DFT results

According to BEEF-vdW, VRuCo2 (space group P4/mmm) has a ΔEf of -0.11 eV/atom.
According to PBEsol, InAl₄BiSb₄ (space group Cm, #8) has a ΔEf of -0.06 eV/atom.
According to r2SCAN, Sr₂ZnAsBi (space group Cmc2₁, #36) has a ΔEf of -1.01 eV/atom.
In the lab, MnTe2 (Pa-3) shows a formation enthalpy of -125.6 kJ/mol. At the HSE06 level, MnTe₂ (space group P-3m1, #164) (remark: doubtful: it includes the strain energy of another functional's geometry) shows a ΔEf of -0.34 eV/atom.
According to PBEsol, Na₂CuAg₃Cl₆ (space group C2, #5) has a ΔEf of -0.86 eV/atom.
At the r2SCAN+D3(BJ) level, Sn₂PAs (space group R3m, #160) (remark: doubtful: it includes the strain energy of another functional's geometry) shows a ΔEf of 0.02 eV/atom.
At the r2SCAN level, Sr₂LaNbO₆ (space group Fm-3m, #225) shows a ΔEf of -3.15 eV/atom.
According to PBEsol+D3(BJ), MgCdSTe (space group P3m1) has a ΔEf of -0.71 eV/atom.
According to r2SCAN+SOC, Ti6CuPd (space group Pm-3) has a ΔEf of -0.20 eV/atom.
At the rev-vdW-DF2 level, SrCaRh₄Sn₄ (space group Cmmm, #65) shows a ΔEf of -0.33 eV/atom.
At the TM level, Ag₂InAlSe₄ (space group I-4, #82) (remark: doubtful: it includes the strain energy of another functional's geometry) shows a ΔEf of -0.42 eV/atom.
At the MS0 level, BaPbMo₂O₆ (space group Fm-3m, #225) shows a ΔEf of -2.04 eV/atom.
According to HSE06, CaCoCu₂O₄ (space group P4/mmm, #123) (remark: doubtful: the cells may be in different spin or electronic states, so their differences needn't come from the stated change) has a ΔEf of -1.35 eV/atom.
At the LDA level, 3R-Ta₂CS₂ shows a ΔEf of -1.21 eV/atom.
At the r2SCAN+rVV10 level, SnGeS₂ (space group Pm, #6) shows a ΔEf of -0.41 eV/atom.
According to PBEsol, Sc₃PdGa₅ (space group P-62m, #189) has a ΔEf of -0.78 eV/atom.
At the PET-OMat-S (machine-learned potential) level, Mg6TeS5 (space group P31m) shows a ΔEf of -1.32 eV/atom.
At the PBEsol level, CaNiPt₂Al₂ (space group Cmmm, #65) shows a ΔEf of -0.88 eV/atom.
At the vdW-DF3-opt1 level, Zr₂GeC (space group R-3m, #166) shows a ΔEf of -0.87 eV/atom.
According to r2SCAN+D3(BJ), Ag5Cu3 (space group P4/mmm) (remark: doubtful: it includes the strain energy of another functional's geometry) has a ΔEf of 0.09 eV/atom.
According to r2SCAN, BeZnSn₂Sb₃P (space group P1, #1) has a ΔEf of -0.10 eV/atom.
At the PBEsol level, Sc₂GeTe (space group R-3m, #166) shows a ΔEf of -1.07 eV/atom.
At the rSCAN level, NbVCo₂Sb₂ (space group P-4m2, #115) (remark: doubtful: it includes the strain energy of another functional's geometry) shows a ΔEf of -0.26 eV/atom.
According to MACE-MPA-0 (machine-learned potential), Pb₂HfSe₄ (space group I4/mmm, #139) has a ΔEf of -0.67 eV/atom.